{"compound": "clean RuAl(110) slab", "system": "C atom (bonded to O and W; one of 3 alike) of intact adsorbed W(CO)6, adsorption density 1.00 nm⁻²", "method": "RPBE ΔSCF on r2SCAN+rVV10 geometries", "remark": "its lab check passed, but had no case like this; at best metastable, as a reacted form is lower", "C 1s core-electron binding energy (CEBE) from E_F on a scale anchored to one measured line [eV]": 285.72}
{"compound": "3C-SiC (F-43m) with Bi on 3.7% of the Si sites (1.8×10²¹ cm⁻³)", "system": "periodic array of neutral dopants, at the undoped r2SCAN lattice, site symmetry -43m", "method": "r2SCAN", "remark": "not checked against measurements", "mean bond distance between the bismuth atom and its first neighbours [angstrom]": 2.121, "magnitude of the Bi off-centring from the lattice site [angstrom]": 0.00, "average bond length of the replaced host atom before doping [angstrom]": 1.887}
{"compound": "gas-phase dissociation ZrCl2(OMe) → ZrCl2 + OCH3", "method": "r2SCAN-D4//ωB97X-D3(BJ)", "remark": "not checked against measurements", "bond dissociation energy (BDE) at 0 K [eV]": 5.09}
{"compound": "the gas-phase dissociation SbH2Cl⁻ → SbH2 + Cl⁻", "method": "ωB97M-V//ωB97X-D3(BJ)", "remark": "not checked against measurements", "E_diss at 0 K [eV]": 0.57}
{"compound": "the gas-phase dissociative ionization e⁻ + BH(NH2)2 → BH(NH2)⁺ + NH2 + 2 e⁻", "method": "CCSD(T)//ωB97X-D3(BJ)", "remark": "not checked against measurements", "minimum energy thermochemically required for the reaction at 0 K [eV]": 12.39}
{"compound": "alpha-germanium(II) telluride", "space_group": "No. 160", "system": "Mg_Ge defect", "method": "r2SCAN+rVV10 with HSE06 band edges", "remark": "this method missed its lab check", "only stable charge state q [e]": 0.00}
{"compound": "m-hafnium(IV) oxide", "system": "Na_Hf defect, charge -2, spin 1/2, about C1 symmetry, nucleus: O with 1 O at 2.15 Å and 4 Hf at 2.19 to 2.31 Å, 2.15 Å from the atom with the most spin", "method": "HSE06", "remark": "this charge is never the stable one", "net p-electron spin within the atom's projector augmented-wave sphere [electrons]": 0.233}
{"compound": "amorphous In-Ga-Zn oxide (In:Ga:Zn = 2:1:2)", "system": "In atom (bonded to 5 O; 3.92 Å from the defect) at interstitial H (charge -1; as H on metal; nearest metals Ga at 1.7 Å, In at 1.9 Å, In at 3.0 Å, Ga at 3.0 Å and In at 3.2 Å)", "method": "LAK on r2SCAN geometries", "remark": "such values missed their lab check, which had only other elements; a learned potential made the glass; usually not the lowest form at this charge", "¹¹⁵In nuclear quadrupole coupling constant (C_Q) [MHz]": 257}
{"compound": "4H-carborundum", "system": "N_i-H_i complex, net spin moment: 1 μB for charge +1, 0 μB for charge 0", "method": "DD-r2SCAN + one-dimensional multiphonon theory with HSE06 coupling", "remark": "such values missed their lab check badly, and real capture can be far faster", "σ_p (direct multiphonon, 300 K, q = 0) [cm²]": 1.8e-15}
{"compound": "Al adatom on Al/Cu-terminated D513 Cu2Al3(11-20)", "system": "ideal bulk termination", "method": "r2SCAN + transition-state theory with r2SCAN vibrations", "remark": "this method missed its lab check on pure metals' adatoms; this ideal face wouldn't be stable in equilibrium", "log10[D_d (cm²/s)] across [001] at T = 300 °C": -12.8}
{"compound": "clean W(110) surface", "system": "reaction [CH2O]* + Mo(PhEt)2 → [CH2O]Mo(PhEt)* + PhEt (Mo(PhEt)2 = bis(ethylbenzene)molybdenum) at a full inhibitor layer of trimethoxy(propyl)silane (bound by Si(nPr)(OMe)3 → SiC5H13O2* + CH2O* + ½ H2; 2.0 per nm²), 10 Pa gas pressure, 1.48 nm² cell", "method": "transition-state theory on rev-vdW-DF2//r2SCAN+rVV10", "remark": "not checked against measurements; from a constrained structure, not a true saddle; the true top may be higher; with estimated vibrations", "log10 of net reaction events per site per second at 150 °C, disregarding competing reactions": -18.9, "log10 of net reaction events per site per second at 250 °C, disregarding competing reactions": -15.9, "log10 of net reaction events per site per second at 350 °C, disregarding competing reactions": -13.7}
{"compound": "gas-phase dissociative electron attachment e⁻ + TeH(tBu) → TeH⁻ + tBu", "method": "CCSD(T)//ωB97X-D3(BJ)", "remark": "not checked against measurements", "minimum energy thermochemically required for the reaction at 0 K [eV]": 0.03}
{"compound": "amorphous Al2O3 with 7.2 OH per nm²", "system": "reaction [C6H5N]H* + Mo(NMe2)4 → [C6H5N]Mo(NMe2)3* + HNMe2 (Mo(NMe2)4 = tetrakis(dimethylamido)molybdenum) at a full inhibitor layer of aniline (bound by aniline + OH* → C6H6N* + H2O; 4.5 per nm²), 1.11 nm² cell, gas at 10 Pa", "method": "transition-state theory on rev-vdW-DF2//r2SCAN+rVV10", "remark": "not checked against measurements; from a constrained structure, not a true saddle; one patch of a glass that a learned potential made; the final products' energy is unknown; the slab has a lower form; with estimated vibrations", "log10 of net reaction events per site per second at 150 °C, disregarding competing reactions": -71.0, "log10 of net reaction events per site per second at 250 °C, disregarding competing reactions": -58.4, "log10 of net reaction events per site per second at 350 °C, disregarding competing reactions": -49.9}
{"compound": "dissociative ionization of gas-phase AsO2Cl by electron impact to give AsO2⁺ + Cl + 2e⁻", "method": "PBE0-D3(BJ)//ωB97X-D3(BJ)", "remark": "not checked against measurements", "minimum energy thermochemically required for the reaction at 0 K [eV]": 13.32}
{"compound": "a-Si3N4 surface bearing 4.3 NH2 groups and 4.3 NH groups per nm²", "system": "reaction NH2* + Hthd → thd* + NH3 (Hthd = 2,2,6,6-tetramethyl-3,5-heptanedione (enol)), surface cell area 2.33 nm²", "method": "ωB97M-V//r2SCAN+rVV10", "remark": "r2SCAN+rVV10 missed its lab check on barriers; a higher saddle may lie on the way; its edge-sharing tetrahedra may be unusually reactive; one patch of a glass that a learned potential made; the slab has a lower form", "activation energy from the adsorbed state [eV]": 1.15, "E_TS relative to the separated reactants [eV]": 0.16}
{"compound": "gas-phase reaction GeMeF3 → GeMeF2 + F", "method": "a collision-limit estimate on PBE0-D3(BJ)", "remark": "not checked against measurements", "log10 of the upper limit to the high-pressure-limit rate constant (s⁻¹) at 200 °C": -39.7, "log10 of the upper limit to the high-pressure-limit rate constant (s⁻¹) at 300 °C": -29.7, "log10 of the upper limit to the high-pressure-limit rate constant (s⁻¹) at 400 °C": -22.6}